DFT (LDA) gives Sr2Pd5AuGa2 (P4mm) (remark: doubtful: it includes the strain energy of another functional's geometry) a SrAu3Ga–SrPd3Ga mixing energy (P4/nmm endmembers as reference) of -20.43 meV atom⁻¹.